Relaxed structures from a DFT study of the step TiCl4 → TiCl3* + Cl* on bare Ru(0001)

They can include metastable forms, forms that only their symmetry keeps from distorting, and reference structures, such as a clean host or a free molecule. Many lattices were held, and may come from another functional. Learned potentials proposed many of the starting structures, and made any amorphous part.

A slab (4 Cl, 64 Ru and 1 Ti atoms), relaxed in r2SCAN+rVV10 with the first 32 atoms held:
69
Lattice="10.788 0 0 -5.394 9.3427 0 0 0 19" pbc="T T F"
Ru 0 1.557 4.75
Ru 2.697 1.557 4.75
Ru 5.394 1.557 4.75
Ru 8.091 1.557 4.75
Ru -1.348 3.893 4.75
Ru 1.348 3.893 4.75
Ru 4.045 3.893 4.75
Ru 6.743 3.893 4.75
Ru -2.697 6.228 4.75
Ru 0 6.228 4.75
Ru 2.697 6.228 4.75
Ru 5.394 6.228 4.75
Ru -4.045 8.564 4.75
Ru -1.348 8.564 4.75
Ru 1.348 8.564 4.75
Ru 4.045 8.564 4.75
Ru 1.348 0.779 6.876
Ru 4.045 0.779 6.876
Ru 6.743 0.779 6.876
Ru 9.44 0.779 6.876
Ru 0 3.114 6.876
Ru 2.697 3.114 6.876
Ru 5.394 3.114 6.876
Ru 8.091 3.114 6.876
Ru -1.348 5.45 6.876
Ru 1.348 5.45 6.876
Ru 4.045 5.45 6.876
Ru 6.743 5.45 6.876
Ru -2.697 7.786 6.876
Ru 0 7.786 6.876
Ru 2.697 7.786 6.876
Ru 5.394 7.786 6.876
Ru 2.705 1.543 8.963
Ru 8.104 1.547 9.003
Ru 0.008 1.552 9.036
Ru 5.395 1.555 9.023
Ru -1.344 3.886 9.009
Ru 1.339 3.891 8.974
Ru 4.066 3.895 8.953
Ru 6.752 3.886 9.002
Ru -2.689 6.223 9.024
Ru -0.003 6.224 8.992
Ru 2.712 6.218 9.012
Ru 5.397 6.23 9.008
Ru -4.044 8.552 9.012
Ru -1.344 8.566 9.004
Ru 1.357 8.564 8.996
Ru 4.057 8.566 9.009
Ru 6.769 0.81 11.048
Ru 2.713 3.118 11.015
Ru 5.414 3.096 11.047
Ru 8.072 3.11 11.043
Ru -1.391 5.433 11.046
Ru 1.341 5.478 11.042
Ru 6.758 5.45 11.043
Ru -2.707 7.742 11.038
Ru 0.005 7.771 11.048
Ru 5.405 7.788 11.045
Ru 1.354 0.751 11.075
Ru 4.043 0.794 11.083
Ru 9.421 0.763 11.054
Ru -0.019 3.113 11.107
Ru 4.08 5.422 11.1
Ru 2.696 7.801 11.067
Cl 1.31 7.032 12.988
Ti 2.522 3.047 13.201
Cl 2.775 0.693 13.404
Cl 0.253 3.333 13.632
Cl 4.029 4.759 13.681

A slab (4 Cl, 64 Ru and 1 Ti atoms), relaxed in rev-vdW-DF2 with the first 32 atoms held:
69
Lattice="10.788 0 0 -5.394 9.3427 0 0 0 19" pbc="T T F"
Ru 0 1.557 4.75
Ru 2.697 1.557 4.75
Ru 5.394 1.557 4.75
Ru 8.091 1.557 4.75
Ru -1.348 3.893 4.75
Ru 1.348 3.893 4.75
Ru 4.045 3.893 4.75
Ru 6.743 3.893 4.75
Ru -2.697 6.228 4.75
Ru 0 6.228 4.75
Ru 2.697 6.228 4.75
Ru 5.394 6.228 4.75
Ru -4.045 8.564 4.75
Ru -1.348 8.564 4.75
Ru 1.348 8.564 4.75
Ru 4.045 8.564 4.75
Ru 1.348 0.779 6.876
Ru 4.045 0.779 6.876
Ru 6.743 0.779 6.876
Ru 9.44 0.779 6.876
Ru 0 3.114 6.876
Ru 2.697 3.114 6.876
Ru 5.394 3.114 6.876
Ru 8.091 3.114 6.876
Ru -1.348 5.45 6.876
Ru 1.348 5.45 6.876
Ru 4.045 5.45 6.876
Ru 6.743 5.45 6.876
Ru -2.697 7.786 6.876
Ru 0 7.786 6.876
Ru 2.697 7.786 6.876
Ru 5.394 7.786 6.876
Ru 2.704 1.544 8.971
Ru 8.102 1.548 9.008
Ru 0.008 1.552 9.04
Ru 5.395 1.556 9.027
Ru -1.345 3.887 9.014
Ru 1.339 3.893 8.98
Ru 4.064 3.895 8.96
Ru 6.751 3.886 9.007
Ru -2.689 6.224 9.027
Ru -0.003 6.225 9
Ru 2.711 6.219 9.018
Ru 5.395 6.23 9.014
Ru -4.045 8.554 9.017
Ru -1.345 8.567 9.008
Ru 1.356 8.564 9.003
Ru 4.055 8.566 9.014
Ru 2.711 3.121 11.029
Ru 1.353 0.755 11.093
Ru 4.047 0.794 11.1
Ru 6.766 0.811 11.065
Ru 9.42 0.764 11.07
Ru -0.019 3.114 11.121
Ru 5.413 3.096 11.062
Ru 8.074 3.11 11.059
Ru -1.391 5.435 11.063
Ru 4.08 5.423 11.118
Ru 6.756 5.45 11.057
Ru 1.341 5.473 11.06
Ru -2.705 7.741 11.052
Ru 0.001 7.776 11.066
Ru 2.7 7.802 11.084
Ru 5.404 7.788 11.061
Cl 1.313 7.033 12.997
Ti 2.53 3.043 13.224
Cl 2.76 0.67 13.376
Cl 0.25 3.327 13.631
Cl 4.028 4.786 13.663

A slab (4 Cl, 64 Ru and 1 Ti atoms), relaxed in PBEsol with the first 32 atoms held:
69
Lattice="10.788 0 0 -5.394 9.3427 0 0 0 19" pbc="T T F"
Ru 0 1.557 4.75
Ru 2.697 1.557 4.75
Ru 5.394 1.557 4.75
Ru 8.091 1.557 4.75
Ru -1.348 3.893 4.75
Ru 1.348 3.893 4.75
Ru 4.045 3.893 4.75
Ru 6.743 3.893 4.75
Ru -2.697 6.228 4.75
Ru 0 6.228 4.75
Ru 2.697 6.228 4.75
Ru 5.394 6.228 4.75
Ru -4.045 8.564 4.75
Ru -1.348 8.564 4.75
Ru 1.348 8.564 4.75
Ru 4.045 8.564 4.75
Ru 1.348 0.779 6.876
Ru 4.045 0.779 6.876
Ru 6.743 0.779 6.876
Ru 9.44 0.779 6.876
Ru 0 3.114 6.876
Ru 2.697 3.114 6.876
Ru 5.394 3.114 6.876
Ru 8.091 3.114 6.876
Ru -1.348 5.45 6.876
Ru 1.348 5.45 6.876
Ru 4.045 5.45 6.876
Ru 6.743 5.45 6.876
Ru -2.697 7.786 6.876
Ru 0 7.786 6.876
Ru 2.697 7.786 6.876
Ru 5.394 7.786 6.876
Ru 2.704 1.542 8.946
Ru 4.067 3.897 8.936
Ru 8.104 1.547 8.983
Ru 0.005 1.552 9.012
Ru 5.395 1.554 9
Ru -1.345 3.888 8.989
Ru 1.336 3.893 8.955
Ru 6.751 3.886 8.981
Ru -2.689 6.223 9
Ru -0.004 6.223 8.975
Ru 2.711 6.219 8.993
Ru 5.395 6.231 8.989
Ru -4.046 8.553 8.991
Ru -1.346 8.567 8.985
Ru 1.356 8.565 8.977
Ru 4.056 8.566 8.989
Ru 1.357 0.752 11.047
Ru 6.77 0.813 11.013
Ru 9.414 0.764 11.018
Ru 2.716 3.123 10.966
Ru 5.413 3.094 11.012
Ru 8.073 3.109 11.007
Ru -1.395 5.435 11.012
Ru 1.338 5.48 11.015
Ru 6.757 5.451 11.005
Ru -2.711 7.738 11.002
Ru 0.006 7.771 11.014
Ru 2.692 7.804 11.033
Ru 5.404 7.786 11.01
Ru 4.04 0.8 11.054
Ru -0.022 3.114 11.075
Ru 4.079 5.417 11.071
Cl 1.317 7.035 12.901
Ti 2.499 3.042 13.138
Cl 2.679 0.661 13.231
Cl 0.231 3.306 13.54
Cl 3.995 4.784 13.551
